Calculated properties

formula	method	log10 of the islands per cm²	seed left bare at 1 ML [%]
Rh/Rh(100) at 600 K and 0.5 ML/s	PBE barriers and bonds in kinetic Monte Carlo	12.65	10.7
Pd on Pd(100), at 450 K and 0.02 ML/s	PBE barriers and bonds in kinetic Monte Carlo	12.12	5.63
Al/Al(100) at 280 K and 0.5 ML/s	PBE barriers and bonds in kinetic Monte Carlo	12.69	3.05
Au on Pd(100), at 365 K and 0.1 ML/s	PBE barriers and bonds in kinetic Monte Carlo	12.36	2.47
silver deposited at 0.1 monolayers per second on the (100) face of silver at 210 K and −2% strain	PBE barriers and bonds in kinetic Monte Carlo	13.09	13.5